At the r²SCAN+D3(BJ) level, the (10-11) surface of 4H-Ag [P63/mmc] (4.2 Å film) shows an electronic density of states near the Fermi level (within about 0.2 eV) of 0.272 states/eV per atom.